First-principles data

r²SCAN ΔSCF on r²SCAN+rVV10 geometries run on α-cristobalite SiO2(101) with 4.9 single silanols per nm², N atom (in C6H18N3O3Sn; bonded to 2 C and Sn; accepting an H bond from O; one of 3 alike) of the adsorbed product of the step O-Sn(NMe2)3* + O3 → O-Sn(NMe2)2(NMeCH2-OOOH)* (earlier: Sn(NMe2)4 binds at O-H and loses NMe2 as HNMe2), coverage 0.61 per nm² (remark: not checked against measurements; the product may have lower forms) finished: N 1s XPS peak shift in binding energy, referenced to the N site bonded to 2 C and Sn in the gas-phase TDMASn precursor = 1.16 eV, initial-state contribution to the N 1s core-level shift relative to N bonded to 2 C and Sn in gas-phase Sn(NMe2)4 = 1.71 eV, final-state (screening) part of the N 1s shift (relative to N bonded to 2 C and Sn in gaseous Sn(NMe2)4) = -0.55 eV